{"compound": "Y3Zn3In2", "space_group": "Cmcm", "method": "r²SCAN", "N(E_F) [per eV per atom]": 0.61}
{"compound": "CuNi3Pt", "space_group": "#12", "method": "r²SCAN", "N(E_F) [per eV per atom]": 0.90}
{"compound": "Al2AuMg", "space_group": "#63", "method": "r²SCAN", "N(E_F) [per eV per atom]": 0.31}
{"compound": "Ag2Cu4La3", "space_group": "#12", "method": "r²SCAN", "N(E_F) [per eV per atom]": 0.63}
{"compound": "GeN2SiTi4", "space_group": "#187", "method": "r²SCAN", "N(E_F) [per eV per atom]": 0.41}
{"compound": "AsBi3Te2", "space_group": "#15", "method": "r2SCAN+rVV10", "N(E_F) [per eV per atom]": 0.47}
{"compound": "Au3Ca3Ga2", "space_group": "#63", "method": "r²SCAN", "N(E_F) [per eV per atom]": 0.50}
{"compound": "CuMg3Zn2", "space_group": "#63", "method": "r²SCAN", "N(E_F) [per eV per atom]": 0.28}